Calculated properties

Formula	Space group	Case	Functional	Remark	Result
SrZn2Al2	I4/mmm	(100) surface, 4.2 Å film	PBEsol	-	surface energy 1.08 J/m2
Ba2Ag4Bi3Sb	P-4m2	neutral Vac_Ba, 30-site supercell	MS-PBEl	-	density of states within about 0.4 eV of the Fermi level 0.404 states/eV per atom
PtPdCu2	Fm-3m	(110) face, film thickness 8.4 Å	MGGAC	-	work function 5.24 eV
U3Fe2NiAl3	P-62m	Zn_Al, substituted fraction x = 1/9	r2SCAN	doubtful	density of states within about 0.4 eV of the Fermi level 1.138 states/eV per atom; spin polarisation near the Fermi level 47.82 %; net spin moment of the cell 12.4 μB; largest spin moment on one atom 2.101 μB
discandium carbide (Sc2C)	P-3m1	O_C, substituted fraction x = 1/9	optPBE-vdW	-	density of states within about 0.4 eV of the Fermi level 0.880 states/eV per atom
Ca6YSe8	I4/mmm	Cd_Ca, substituted fraction x = 1/12	MACE-MPA-0 (machine-learned potential)	-	substitution energy 3.45 eV
Li2TlCl3	-	(010) surface slab, slab thickness of about 8 Å, surface indexed in the ordered cell	r2SCAN	-	ionization energy 6.49 eV
MgZrIrAl	F-43m	-	HSEsol	-	computed band gap 1.42 eV
TiNiAl2	P3m1	-	PBEsol	-	elastic Debye temperature 463.4 K
RuPt2NiAl4	I4/mmm	Au_Ni, substituted fraction x = 1/4	PBEsol	-	density of states within about 0.4 eV of the Fermi level 0.334 states/eV per atom
Ca2Zn4AlGe3	P-4m2	Ag_Zn (site 3 of 3), substituted fraction x = 1/16	r2SCAN	-	substitution energy 0.11 eV
TiVS4	I4_1md	-	optB86b-vdW+SOC	-	density of states within about 0.4 eV of the Fermi level 0.623 states/eV per atom